monoclinic CoAu2Mo2Te5 (P21/m) was studied in r²SCAN+rVV10, where its ΔE_f equals -0.08 eV per atom.
Rh2WO6 (P42/mnm) was studied in HSEsol, where its ΔE_f equals -1.51 eV per atom.
La2Mg3N4 (P21/m) was studied in r²SCAN, where its ΔE_f equals -1.18 eV per atom.
hexagonal Mo3Ga2C2 (P-6m2) (ISPIN = 1) was studied in r²SCAN, where its ΔE_f equals -0.08 eV per atom.
orthorhombic TiSbO2 (Cmc21) was studied in r²SCAN+U, where its ΔE_f equals -2.42 eV per atom.
Within r²SCAN, trigonal La3NiO4 (P-3m1) is found to have a ΔE_f of -3.10 eV per atom.
Within r²SCAN, Y3Co13Al2 (Cmmm) is found to have a ΔE_f of -0.18 eV per atom.
orthorhombic Cs2AuBi (Cmme) was studied in r²SCAN, where its ΔE_f equals -0.53 eV per atom.